DFT results

Within PBEsol, a N-on-Si substitution in cubic CoSi (P2_13) (remark: not checked against measurements) is found to have a formation energy relative to the most stable N site in the extreme Co-rich limit, where a native defect has zero formation energy of 0.00 eV, a formation energy relative to the most stable N site in the extreme Si-rich limit, where a native defect has zero formation energy of 2.12 eV and a defect formation energy relative to the lowest-energy N site, with chemical potentials halfway between their extremes of 0.24 eV.
the gas-phase dissociative electron attachment e⁻ + AuMe3(PMe3) → AuMe3⁻ + PMe3 was studied in B2GP-PLYP-D3(BJ)//ωB97X-D3(BJ) (remark: not checked against measurements), where its 0 K thermochemical limit for the reaction equals 0.76 eV.
Within harmonic transition-state theory on RPBE//rev-vdW-DF2, the reaction AlH2(acac)* → AlH(acac)* + H* on Al/Ir-terminated IrAl(110) (acac: acetylacetonate) is found to have a base-10 logarithm of the reactive sticking coefficient at 300 °C of 0.0.
Sc-doped polar orthorhombic ZrO2 (Pca2₁) with Sc on 6.25% of cation sites and charge-compensating vacancies on 1.56% of O sites ((111) film at -2% biaxial strain, one quasi-random Zr30Sc2O63 cell, single domain, axis 1 the long one and 3 along the polarization as counted from fluorite) was studied in LDA (remark: not checked against measurements), where its e33 piezoelectric coefficient equals -2.14 C/m2, its e31 piezoelectric coefficient equals -0.49 C/m2, its e32 piezoelectric coefficient equals -1.81 C/m2, its e15 piezoelectric coefficient equals -0.05 C/m2 and its e24 piezoelectric coefficient equals 0.81 C/m2.
Within HSE06 on r2SCAN geometries, a Ga atom (bonded to 4 O; to 5 O without the defect; 2.30 Å from the defect) at an O vacancy holding one H (charge +1; as H on metal; the missing O was bonded to 3 Ga; nearest metals Ga at 1.9 Å, Ga at 2.1 Å, Ga at 2.3 Å, In at 3.0 Å and Ga at 3.4 Å) in indium gallium oxide (amorphous, 1 In per 5 Ga) (remark: such values missed their lab check; a learned potential made the glass) is found to have a ⁷¹Ga C_Q of 23.5 MHz.
Within dielectric-dependent range-separated hybrid r2SCAN, Ta on W's site in free-standing monolayer 2H-WS2 (remark: depends on the cell's size; a charge is only barely stable; such values missed their lab check) is found to have a charge-state transition level (0/1+) referenced to the VBM of 0.07 eV, a charge-state transition level (0/1+) under the CBM of 2.86 eV and a CTL (+1/0) w.r.t. vacuum of -6.36 eV.
the gas-phase reaction IrHF2 → IrF + HF was studied in r2SCAN-D4//PBE0-D3(BJ) (remark: not checked against measurements; spin-orbit coupling is treated only roughly), where its ΔH_rxn at 298 K equals 238.4 kJ/mol.
Within optB88-vdW//r2SCAN+rVV10, the reaction O-H* + RuCpEt(CO)2 → O-Ru(C5H5)(CO)2* + C2H6 (RuCpEt(CO)2 = dicarbonyl(cyclopentadienyl)(ethyl)ruthenium) at a full inhibitor layer of (dimethylamino)trimethylsilane (bound by SiMe3(NMe2) + H* → SiC3H9* + C2H7N; 2.8 per nm²), less one molecule per cell, on amorphous SiO2 surface bearing 4.1 OH groups per nm² (1.45 nm² cell) (remark: not checked against measurements; one patch of a glass that a learned potential made; the slab has a lower form) is found to have a reaction energy from the separated reactants to the adsorbed products of -0.46 eV and a net reaction energy with reactants and products at infinite separation of -0.52 eV.
A Si-on-Sb substitution in zinc blende GaSb (F-43m) (charge -1, no free-carrier scattering) was studied in r2SCAN + T-matrix and Boltzmann transport (remark: this method missed its lab check on dopants that give free carriers; the defect's scattering is probably a little low), where its critical defect density n_c for a 10% loss of lattice thermal conductivity (LTC) at room temperature equals 2.7e+19 cm^-3 and its critical defect density n_c for a 50% loss of lattice thermal conductivity (LTC) at room temperature equals 3.4e+20 cm^-3.
Within r2SCAN+rVV10, the reaction O-H* + O-SiH2(NHtBu)* → (O)2SiH2* + tBuNH2 (later ligand exchange; following O-H* + SiH2(NHtBu)2 → O-SiH2(NHtBu)* + tBuNH2; the grafted Si is bonded to one O of the surface) on OH-terminated α-Al2O3(0001) with a bridging-OH coverage of 15.3 per nm² (1.37 nm² cell) is found to have a Bader charge of the reacting H atom at the transition state of 0.57 e, a Bader charge of the reacting Si atom at the transition state of 3.10 e and a Bader charge of the reacting N atom at the transition state of -1.34 e.
the vapor-phase elimination of atomic H from CF3CH2CH3 to give CH3CHCF3 (parent molecule: 1,1,1-trifluoropropane) was studied in ωB97M-V//ωB97X-D3(BJ) (remark: not checked against measurements), where its energy required to break the bond at T = 0 K equals 4.27 eV.
Within HSE06 (partly with r2SCAN force constants) + T-matrix and Boltzmann transport, a Bi-on-Si substitution in zinc blende SiC (charge +1, no free-carrier scattering) (remark: the same calculation in r2SCAN missed its lab check on dopants that give free carriers; the defect's scattering is probably a little low; from a small supercell, whose images affect the defect strongly) is found to have a critical defect density n_c for a 10% loss of lattice thermal conductivity (LTC) at room temperature of 1.4e+18 cm^-3 and a critical defect density n_c for a 50% loss of lattice thermal conductivity (LTC) at room temperature of 3.5e+19 cm^-3.
the reaction IrF2* → IrF* + F* on Ir(111) was studied in harmonic transition-state theory on RPBE//rev-vdW-DF2, where its log10 k_fwd (s⁻¹) at 200 °C equals 9.9, its log10 k_fwd (s⁻¹) at 300 °C equals 10.3, its log10 k_fwd (s⁻¹) at 400 °C equals 10.6 and its log10 of the reverse reaction rate per site in s⁻¹ at unit coverages and 300 °C equals 8.3.
Within ωB97M-V/SMD//B3LYP-D4, TS2 of the aqueous Si(NH2)3-NHSi(CH3)3 + H2O reaction (Si–N cleavage, cluster model of SiCN) (3 further explicit waters, in pure water, associative path; at this point: H transfer) is found to have a bond order (Wiberg) of the Si–N linkage to the departing fragment of 0.58, a q_IAO(central Si) of 1.73 e and a q_IAO(leaving N) of -1.01 e.
a single gas-phase pair of neutral Zr and Ta atoms (lowest electronic state found, spin-unrestricted) was studied in scalar-relativistic r2SCAN, where its number of unpaired electrons (n_α − n_β) at r = 0.35 Å equals 3, its number of unpaired electrons (n_α − n_β) at r = 0.4 Å equals 1, its number of unpaired electrons (n_α − n_β) at r = 0.45 Å equals 1, its number of unpaired electrons (n_α − n_β) at r = 0.5 Å equals 1, its number of unpaired electrons (n_α − n_β) at r = 0.6 Å equals 1 and its number of unpaired electrons (n_α − n_β) at r = 0.7 Å equals 1.
Within r2SCAN with semicore states, an In atom (bonded to 6 O at 2.08 to 2.25 Å) in amorphous InGaZnO_x (In/Ga/Zn molar ratio 2/1/2) (defect-free, quenched sample 2) (remark: such values missed their lab check, which had only other elements; a learned potential made the glass; the sign means little, as η is near 1) is found to have an indium-115 quadrupolar coupling C_Q of 196 MHz.
Within DD-PBE0, O-site vacancy in amorphous quaternary In–Ga–Zn–O, In:Ga:Zn = 3:2:1 (remark: a learned potential made the glass; not checked against measurements) is found to have a standard deviation over sites of the lowest single-hop vacancy migration barrier, charge +2 of 0.38 eV.
tetragonal (P42/nmc) ZrO2 with Y on 12.5% of the cation sites and compensating vacancies on 3.12% of the O sites, with the dopants clustered on neighbouring sites (stress-free, Zr28Y4O62 cell) was studied in r2SCAN+rVV10, where its calculated density equals 5.978 g/cm^3 and its effective infrared-active mode frequency equals 220 1/cm.
Within PBEsol on r2SCAN+rVV10 geometries, a freestanding (101)-oriented ZrO2 thin film 8 cation layers thick, cut from the ferroelectric orthorhombic Pca2_1 phase (polar axis c, at -1.5% biaxial strain, bare, faces named by its polarization as cut) (remark: not checked against measurements; the film left that phase as it relaxed, and what it became depends on the search) is found to have a surface excess energy per unit area, averaged over both sides and referenced to the equally strained crystal of 1.698 J/m2, an energy difference ΔE relative to the undeformed monoclinic (P21/c) bulk crystal of 540.6 meV per cation and a difference in vacuum energy level, positively poled face minus negatively poled face of 0.01 eV.
A Sb-on-Mg substitution in cubic MgO (Fm-3m) (charge +3, no free-carrier scattering) was studied in PBEsol (partly with r2SCAN force constants) + T-matrix and Boltzmann transport (remark: the same calculation in r2SCAN missed its lab check on dopants that give free carriers; the defect's scattering is probably a little low), where its phonon thermal conductivity at room temperature and a defect density of 1 × 10¹⁷ cm⁻³ equals 54.2 W/mK, its κ_lat(300 K) at a defect concentration of 1×10¹⁸ cm⁻³ equals 53.9 W/mK, its lattice thermal conductivity κ_l (300 K, 1e19 defects/cm³) equals 50.9 W/mK, its phonon thermal conductivity at room temperature and a defect density of 1 × 10²⁰ cm⁻³ equals 35.9 W/mK and its k_L (300 K, defect conc. 1e21 cm⁻³) equals 14.3 W/mK.
A Zn atom (bonded to 4 O; 3.35 Å from the defect) at an O vacancy (charge +2; the missing O was bonded to 3 In; nearest metals In at 2.3 Å, In at 2.5 Å, In at 3.0 Å, In at 3.2 Å and In at 3.3 Å) in amorphous InGaZnO_x (In/Ga/Zn molar ratio 5/1/6) was studied in r²SCAN (remark: such values missed their lab check; a learned potential made the glass; includes a lasting rearrangement of the glass), where its ⁶⁷Zn quadrupole coupling C_Q (eQV_zz/h) equals 19.9 MHz and its asymmetry η_Q of the quadrupole coupling tensor equals 0.53.
Within r2SCAN+rVV10, the etch step *PtCl2 + *Cl → PtCl3(g) (the Pt is an adatom, and takes Cl from the terrace) on Pt(111) with 3.7 Cl per nm² on its terrace (1.07 nm² cell) (remark: its electronic state is in doubt; the open-shell product is less sure) is found to have a ZPVE correction to the reaction energy to the isolated products of -0.03 eV.
Within r2SCAN ΔSCF, a Zn atom (with a share of the trapped electrons; neighbours O at 1.94 and 2.10 Å; nearest metal Zn at 2.59 Å; 2.65 Å from the defect) at interstitial H (charge -1; as a hydroxyl; nearest metals Zn at 2.5 Å, Zn at 2.6 Å, In at 2.7 Å, In at 2.9 Å and Zn at 2.9 Å) in amorphous InGaZnO_x (In/Ga/Zn molar ratio 2/1/3) (remark: not checked against measurements; a learned potential made the glass; it may ionize in a larger cell; metals trap two of the electrons, and in HSE06 such forms are almost never as stable as charge +1; without the cell's charged background, about 0.2 eV higher per unit of positive charge) is found to have a ΔE_B(Zn 2p) with respect to the pristine-film Zn average of -0.13 eV.
A vacancy on the O sublattice paired with a vacancy on the O sublattice in A-type La2O3 (charge -3, spin 3/2, on the O site with 4 La at a mean 2.39 Å and the O site with 4 La at a mean 2.39 Å, about C2h symmetry, nucleus: La with 6 O at 2.37 to 2.84 Å, 3.72 Å from the atom with the most spin, mean of 4 alike) was studied in r2SCAN on HSE06 geometries (remark: the ground state is unsure), where its local spin population from Voronoi analysis equals 0.166 electrons.